Simulation summary

dried a-SiO2 slab with a free OH coverage of 1.4 nm⁻² and strained Si exposed at the surface, C atom (in C2H6In; bonded to 3 H and In; one of 2 alike) of reacted InMe3 (split into C2H6In (on O) and CH3 (on Si)), θ = 0.69 nm⁻² by r2SCAN+rVV10 (remark: one small patch, and a learned potential made the glass; the surface is metastable, as it has a lower form; other products may be lower) -> length of the C–H bond 1.09 Å, length of the C–In bond 2.13 Å, height above the topmost non-hydrogen atom of the adsorbate-free surface 0.6 Å